First-principles data

1. ordered Cs<sub>1.5</sub>Li<sub>0.5</sub>MgCl<sub>4</sub> [P-3m1, #164]: r2SCAN+rVV10 principal component of the electric field gradient at the lithium site -0.02 ×10²¹ V/m², EFG asymmetry parameter η at the Li site 0.00, Li quadrupolar coupling magnitude 0.020 MHz, highest ν<sub>NQR</sub>(Li) 0.010 MHz, principal component of the electric field gradient at the magnesium site -1.12 ×10²¹ V/m², EFG asymmetry parameter η at the Mg site 0.00
2. ScPdAl<sub>3</sub> [Pnma, #62]: r2SCAN principal component of the electric field gradient at the scandium site 2.06 ×10²¹ V/m², EFG asymmetry parameter η at the Sc site 0.40, Sc quadrupolar coupling magnitude 10.9 MHz, highest ν<sub>NQR</sub>(Sc) 2.31 MHz, principal component of the electric field gradient at the palladium site 2.90 ×10²¹ V/m², EFG asymmetry parameter η at the Pd site 0.07
3. ScMg<sub>2</sub>Ga [P4/mmm, #123]: r2SCAN principal component of the electric field gradient at the scandium site 1.48 ×10²¹ V/m², EFG asymmetry parameter η at the Sc site 0.00, Sc quadrupolar coupling magnitude 7.85 MHz, highest ν<sub>NQR</sub>(Sc) 1.68 MHz, principal component of the electric field gradient at the magnesium site 0.95 ×10²¹ V/m², EFG asymmetry parameter η at the Mg site 0.49
4. ScSi (scandium monosilicide) [Pnma, #62]: r2SCAN principal component of the electric field gradient at the scandium site 0.52 ×10²¹ V/m², EFG asymmetry parameter η at the Sc site 0.86, Sc quadrupolar coupling magnitude 2.79 MHz, highest ν<sub>NQR</sub>(Sc) 0.550 MHz, principal component of the electric field gradient at the silicon site -2.11 ×10²¹ V/m², EFG asymmetry parameter η at the Si site 0.54
5. V<sub>4</sub>MnRu<sub>5</sub> [P4/mmm, #123]: r2SCAN principal component of the electric field gradient at the manganese site 0.27 ×10²¹ V/m², EFG asymmetry parameter η at the Mn site 0.00, Mn quadrupolar coupling magnitude 2.17 MHz, highest ν<sub>NQR</sub>(Mn) 0.652 MHz
6. Li<sub>2</sub>TeO<sub>3</sub> (lithium tellurite) [P-1, #2]: r2SCAN+rVV10 principal component of the electric field gradient at the tellurium site -44.5 ×10²¹ V/m², EFG asymmetry parameter η at the Te site 0.03
7. ScInIrO6 [P-31c]: r2SCAN principal component of the electric field gradient at the scandium site 1.82 ×10²¹ V/m², EFG asymmetry parameter η at the Sc site 0.03, Sc quadrupolar coupling magnitude 9.68 MHz, highest ν<sub>NQR</sub>(Sc) 2.07 MHz, principal component of the electric field gradient at the indium site 0.61 ×10²¹ V/m², EFG asymmetry parameter η at the In site 0.47
8. Ca2Rh4InSb3 [P-4m2]: r2SCAN principal component of the electric field gradient at the calcium site 1.01 ×10²¹ V/m², EFG asymmetry parameter η at the Ca site 0.52, Ca quadrupolar coupling magnitude 0.995 MHz, highest ν<sub>NQR</sub>(Ca) 0.207 MHz, principal component of the electric field gradient at the indium site -7.20 ×10²¹ V/m², EFG asymmetry parameter η at the In site 0.00
9. YbNiIn<sub>2</sub> [Cmcm, #63]: r2SCAN principal component of the electric field gradient at the nickel site -1.98 ×10²¹ V/m², EFG asymmetry parameter η at the Ni site 0.06, Ni quadrupolar coupling magnitude 7.76 MHz, highest ν<sub>NQR</sub>(Ni) 3.88 MHz, principal component of the electric field gradient at the indium site 8.83 ×10²¹ V/m², EFG asymmetry parameter η at the In site 0.32
10. Li2FeV(PO4)2F2 [P-1]: r2SCAN+U principal component of the electric field gradient at the vanadium site -6.67 ×10²¹ V/m², EFG asymmetry parameter η at the V site 0.85, V quadrupolar coupling magnitude 8.39 MHz, highest ν<sub>NQR</sub>(V) 1.66 MHz, principal component of the electric field gradient at the phosphorus site -1.49 ×10²¹ V/m², EFG asymmetry parameter η at the P site 0.37
11. Ti<sub>3</sub>Al<sub>2</sub> [R-3m, #166]: r2SCAN principal component of the electric field gradient at the aluminum site 1.37 ×10²¹ V/m², EFG asymmetry parameter η at the Al site 0.00, Al quadrupolar coupling magnitude 4.87 MHz, highest ν<sub>NQR</sub>(Al) 1.46 MHz
12. Sr2GaSnP [No. 11]: r2SCAN+rVV10 principal component of the electric field gradient at the phosphorus site -4.44 ×10²¹ V/m², EFG asymmetry parameter η at the P site 0.97